rev-vdW-DF2 predicts that Ni(dmap)2 adsorbed on Ni/Si-terminated NiSi(111) precovered with 2.6 N(CH3)2 per nm² (1.54 nm² cell, dmap: 1-dimethylamino-2-propoxide) (remark: the layer rearranges into a higher form than its reference, and a lower one may exist) has a longest C-N bond length within the adsorbate of 1.50 Å and a Ni-N bond length within the adsorbate of 2.12 Å.